Computed values

r2SCAN+rVV10 run on Cd₂TaF₆ in No. 2 finished: shear elastic modulus = 8 GPa, modulus of elasticity in tension = 22 GPa
HSE06 run on In₁₁Ga₁₂Ge₂P₂₃ in No. 156 finished: calculated energy gap including spin-orbit interaction = 0.09 eV, theoretical density = 4.46 g/cm^3, signed distance to the hull of all other phases (positive above) = 77 meV/atom
r2SCAN, against HSE06's band edges run on Be13C5N2 in C2, interstitial H finished: donor ionisation energy (E_C − E_D) = 1.48 eV, acceptor transition level relative to the valence band maximum = 0.77 eV, depth of the defect's deepest level from the nearer band edge = 0.77 eV, defect formation energy of interstitial hydrogen in the +1 charge state for E_F at the top of the valence band = 1.24 eV
r2SCAN run on BaSi₄O₉ (010) surface in No. 57 finished: ionization potential (IP) = 5.2 eV
RPBE run on CoRhGe₂ (011) surface in No. 11 finished: adsorption energy of atomic hydrogen at the GGA-RPBE level = -0.26 eV, adsorption energy of atomic sulfur at the GGA-RPBE level = -0.75 eV, DFT-RPBE ΔΔE_ads(H − S) = 0.49 eV
r2SCAN run on La₂Ti₂O₇ in No. 36 finished: depth of the electron polaron state below the conduction band minimum = 0.94 eV, electron self-trapping energy = 0.29 eV
PBEsol run on Ca2CuAl2Si3 in P3m1, (01-11) surface finished: specific surface energy = 0.9 J/m²
r2SCAN run on HfTi₂ZnGa₆Al₂ in No. 123 finished: E_form = -0.4 eV/atom
r2SCAN run on Ge₂Sb in No. 63 finished: E_form = 0.1 eV/atom
r2SCAN run on Ba₂AcSF₅ in No. 129 finished: bulk elastic modulus = 71 GPa
r2SCAN run on α-GeTe (01-15) surface in No. 160 finished: specific surface energy = 0.2 J/m²
r2SCAN run on TiTcSi in Pnma finished: volume = 14 Å³ per atom